{"formula": "amorphous SiO2 with 4.1 OH per nm²", "case": "(1-ethyl-1,4-cyclohexadiene)(ethylbenzene)ruthenium adsorbed on a full inhibitor layer of acetic acid (bound by AcOH + OH* → C2H3O2* + H2O; 3.4 per nm²), 1.45 nm² cell", "xc": "r2SCAN+rVV10", "remark": "not checked against measurements; one patch of a glass that a learned potential made; the slab has a lower form", "molecular adsorption energy (negative if bound) [eV]": -0.82}
{"formula": "CH3OH* → CH2OH* + H* on Rh(111)", "xc": "RPBE//rev-vdW-DF2", "transition-state energy relative to the adsorbed reactant [eV]": 0.89, "transition-state energy referenced to the vapor-phase reactant [eV]": 0.86}
{"formula": "the reaction MoI2* + H* → MoI* + HI* on Mo(110)", "xc": "harmonic transition-state theory on optB88-vdW//rev-vdW-DF2", "remark": "the same calculation in rev-vdW-DF2 missed its lab check on barriers; a bond is so stretched that an adsorbate may be little more than its pieces; no saddle, and the path may rise further", "log10 k_fwd (s⁻¹ per site, unit coverages) at 200 °C": -11.5, "log10 k_fwd (s⁻¹ per site, unit coverages) at 300 °C": -7.1, "log10 k_fwd (s⁻¹ per site, unit coverages) at 400 °C": -3.9}
{"formula": "wurtzite GaN with Ca on 8.33% of the cation sites and Hf on 8.33% of the cation sites", "case": "stress-free, one quasi-random Ga40Ca4Hf4N48 cell, single domain", "xc": "DFT (r2SCAN)", "remark": "not checked against measurements", "piezoelectric stress coefficient e33 [C m⁻²]": 1.06, "piezoelectric stress coefficient e31 [C m⁻²]": -0.43, "piezoelectric stress coefficient e15 [C m⁻²]": -0.29, "piezoelectric stress constant e31,f of a clamped thin film [C m⁻²]": -0.81}
{"formula": "Σ13 [001](510) symmetric tilt boundary in CsCl-type RuAl", "xc": "RPBE", "remark": "not checked against measurements", "grain boundary energy [J m⁻²]": 1.285}
{"formula": "C at the Ru(0001)/Ti(0001) coincidence interface", "case": "Γ = 1/1.01 atoms/nm², 16:13 interface supercell, twisted by 13.9°, Ti lattice strained 2.2% and 2.2%", "xc": "DFT (r2SCAN)", "remark": "not checked against measurements; an idealized interface, with no sites tried inside the Ti; a lower, rearranged form isn't counted", "lowest segregation energy, referenced to an interstitial site in bulk Ru (negative values favour segregation) [eV]": -2.14}
{"formula": "Al3Pd5", "sg": "Pbam, no. 55", "case": "r2SCAN cell and atomic positions, with b > a > c", "xc": "r2SCAN + SOC", "G/A (ballistic) across (111) [×10¹⁵ S/m²]": 0.434}
{"formula": "substitutional Mn at the Al site of the Σ5 (310)[001] symmetric tilt grain boundary in CsCl-type NiAl", "case": "area per solute atom of 0.78 nm²", "xc": "DFT (PBEsol)", "remark": "not checked against measurements", "solute-induced change in the work of separation per solute atom in the Rice-Wang model, lowest-energy site on either fracture surface (negative = embrittling) [eV]": 0.00}
{"formula": "m-hafnium oxide", "case": "interstitial Li, charge 0, spin 1/2, about C1 symmetry, nucleus: Hf with 7 O at 2.05 to 2.26 Å and 1 Li at 2.43 Å, with the most spin", "xc": "hybrid DFT (HSE06)", "remark": "hardly checked against measurements for such a metal; this charge is never the stable one; the orbital term is left out, and may be large; the isotropic part lacks core polarization", "Hf-177 isotropic HFCC [MHz]": -12.1, "dipolar ¹⁷⁷Hf hyperfine coupling constant T (A∥ = a_iso + 2T) [MHz]": 7.97}
{"formula": "non-crystalline In–Ga–Zn oxide with [In]:[Ga]:[Zn] = 1:3:2", "case": "O atom (bonded to 2 Ga and 1 Zn; 3.53 Å from the defect) at interstitial H (charge -1; as a hydroxyl; nearest metals Ga at 2.4 Å, Zn at 2.6 Å, In at 3.0 Å, Ga at 3.1 Å and Zn at 3.3 Å)", "xc": "LAK on r2SCAN geometries", "remark": "such values missed their lab check; a learned potential made the glass; metals trap two of the electrons, and in HSE06 such forms are almost never as stable as charge +1; includes a lasting rearrangement of the glass", "C_Q(¹⁷O) [MHz]": 5.44}
{"formula": "non-crystalline In–Ga–Zn oxide with [In]:[Ga]:[Zn] = 5:1:6", "case": "O atom (neighbours Zn at 1.89 Å (which has 4 O), Zn at 1.91 Å (4 O), Zn at 2.07 Å (3 O), In at 2.21 Å (7 O); 2.88 Å from the defect) at an O vacancy (charge 0; the missing O was bonded to 1 In and 3 Zn; nearest metals In at 1.5 Å, Zn at 1.5 Å, Zn at 2.4 Å, Zn at 2.9 Å and In at 3.5 Å)", "xc": "DFT (r2SCAN)", "remark": "such values missed their lab check; a learned potential made the glass; it may ionize in a larger cell; the sign means little, as η is near 1", "C_Q(¹⁷O) [MHz]": 2.51, "quadrupolar asymmetry parameter η_Q": 0.93}
{"formula": "gas-phase dissociative electron attachment e⁻ + GeCl3(NHtBu) → GeCl3 + NHtBu⁻", "xc": "r2SCAN-D4//ωB97X-D3(BJ)", "remark": "not checked against measurements", "thermochemical reaction threshold ΔE(0 K) [eV]": 2.44}
{"formula": "hafnium silicate", "sg": "I41/amd, no. 141", "case": "interstitial W", "xc": "DFT (r2SCAN)", "Q_Bader(W), q = -1 [e]": 0.46, "Q_Bader(W), q = -2 [e]": 0.16, "Q_Bader(W), q = -4 [e]": -0.19}
{"formula": "gallium nitride", "case": "interstitial Rh, μ_tot(q = +1) = 2 μB, μ_tot(q = 0) = 1 μB", "xc": "hybrid DFT (HSE06)", "remark": "such energies were too low in their lab check", "Franck-Condon photoionization energy for electron release from charge 0 [eV]": 2.08, "vertical PL energy, valence band hole captured by the defect at q = 0 [eV]": 1.13}
{"formula": "Sb-doped ZnO (P63mc, 2.78% of Zn sites substituted, 1.2×10²¹ cm⁻³)", "case": "ordered neutral dopants, r2SCAN lattice parameters of the pristine host, site symmetry 3m, spin-orbit coupling neglected", "xc": "DFT (r2SCAN)", "remark": "the same calculation in HSE06 missed its lab check; another form is close in energy, and other methods may prefer it", "calculated band gap change of the undoped host at the same electron concentration in a jellium background [eV]": -0.025, "optical band gap widening (undoped host, same electron concentration, jellium background) [eV]": 1.335, "optical effective mass for the same electron doping modelled by a uniform neutralising background instead of dopants [m0]": 0.469, "bare plasma frequency ω_p of the dopant-free host with equally many electrons in jellium [eV]": 1.86}
{"formula": "low-density a-InGaZnO4 (ρ = 4.75 g/cm³)", "case": "O atom (neighbours Ga at 1.86 Å (which has 4 O), Ga at 1.92 Å (4 O), In at 2.10 Å (5 O); 2.63 Å from the defect) at an O vacancy holding one H (charge +1; as H on metal; the missing O was bonded to 1 In, 2 Ga and 1 Zn; nearest metals Ga at 1.9 Å, Ga at 2.2 Å, In at 2.3 Å, Zn at 2.5 Å and Ga at 3.0 Å)", "xc": "HSE06 ΔSCF on r2SCAN geometries", "remark": "not checked against measurements; a learned potential made the glass; without the cell's charged background, about 0.2 eV higher per unit of positive charge", "O 1s core-level binding energy shift relative to the O average in the defect-free film [eV]": 0.59}